| Compound | Symmetry | System | Method | Remark | Heat of formation [eV atom⁻¹] |
|---|---|---|---|---|---|
| ordered In0.75Ga0.25Sb0.5P0.5 | No. 35 | - | PBEsol+D3(BJ)+SOC | doubtful: it includes the strain energy of another functional's geometry | -0.04 |
| ordered Na0.5Li0.5NbO3 | No. 146 | - | PBE | doubtful: it includes the strain energy of another functional's geometry | -2.53 |
| NiAuCu2In2 | P3m1 | - | LDA | doubtful: it includes the strain energy of another functional's geometry | -0.03 |
| GeBiSbTe4 | No. 11 | 2D sheet, 1 layer | LDA | doubtful: it includes the strain energy of another functional's geometry | -0.10 |